Simulation summary

triclinic ordered AuHgScTe0.5S2.5 [#1] by PET-OMAD-S (machine-learned potential) -> bulk modulus 28 GPa
rhombohedral Ti3Cr2 [#166] by hybrid DFT (HSE06) -> bulk modulus 169 GPa
tetragonal MgPt2In [#139] by DFT (PBEsol) -> bulk modulus 158 GPa
rhombohedral B4PAsSb2 [#160] by PET-OMAD-S+D3(BJ) (machine-learned potential) -> bulk modulus 127 GPa
CaLaSbTe [R3m] by PET-OMAD-S (machine-learned potential) -> bulk modulus 41 GPa
rhombohedral Sr2PtSe [#166] by PET-MAD-S 1.6+D3(BJ) (machine-learned potential) -> bulk modulus 46 GPa
tetragonal HfPdZn4 [#123] by PET-MAD-S 1.6 (machine-learned potential) -> bulk modulus 106 GPa
KMgBO3 [C2/c] by SevenNet-0 (machine-learned potential) -> bulk modulus 70 GPa
orthorhombic IrGe2 [#58] by HSE12s -> bulk modulus 162 GPa
ScInN2 [R3m] by DFT (PBEsol) -> bulk modulus 142 GPa
monoclinic Fe5Ga [#12] by hybrid DFT (HSE06) -> bulk modulus 136 GPa
HfRu2Si [Fm-3m] by DFT (PBEsol) -> bulk modulus 251 GPa
monoclinic Pb3Se4 [#12] by PET-OMAD-S (machine-learned potential) -> bulk modulus 29 GPa
tetragonal ordered BeS0.8Te0.2 [#119] by DFT (PBEsol) -> bulk modulus 87 GPa
NbWGe2Si2 [C2/m] by PET-MAD-S 1.6 (machine-learned potential) -> bulk modulus 164 GPa
tetragonal RbKZnO2 [#107] by DFT (PBEsol) -> bulk modulus 31 GPa